BaPdF₅ [C2/c, monoclinic] by r²SCAN -> distance to the next valence band of its spin 0.66 eV
CaYZn₄ [Immm, orthorhombic] by r²SCAN -> elastic constant (C11) 131 GPa, elastic constant (C12) 40.5 GPa, elastic constant (C13) 42.0 GPa, elastic constant (C22) 71.0 GPa, elastic constant (C23) 38.3 GPa, elastic constant (C33) 127 GPa
Rb2NpTaS6 [R-3m] by r2SCAN+rVV10 -> sizes of spin moments (with spin-orbit coupling, Np) 1.98 μB
LaYPdCu [Amm2, orthorhombic] by r²SCAN -> mean Bader basin volume (La) 23.7 Å³, mean Bader basin volume (Y) 18.1 Å³, mean Bader basin volume (Pd) 28.5 Å³, mean Bader basin volume (Cu) 24.7 Å³
CaEuH₂I₂ [P4mm, tetragonal] by r2SCAN+rVV10 -> nearest neighbours (Ca–H) 2.37 Å, nearest neighbours (Eu–H) 2.41 Å, nearest neighbours (Ca–I) 3.26 Å, nearest neighbours (Eu–I) 3.30 Å
C10H10FeN4O10 [P-1] by r2SCAN+rVV10 -> formation energy -0.7 eV/atom
metascolecite (CaAl₂Si₃O₁₀·2H₂O) by r²SCAN -> mean Bader basin volume (Ca) 13.1 Å³, mean Bader basin volume (Al) 3.5 Å³, mean Bader basin volume (H) 1.9 Å³, mean Bader basin volume (Si) 2.7 Å³, mean Bader basin volume (O) 18.6 Å³
CuZr₅S₁₀ [P1, triclinic] by r²SCAN -> electrons per atom (filled shells, Cu 3d) 9.6, band centre from the Fermi level (filled shells, Cu 3d) -3.27 eV, electrons per atom (filled shells, Zr 4d) 2.7, electrons per atom (filled shells, S 3p) 4.6, band centre from the Fermi level (filled shells, S 3p) -3.97 eV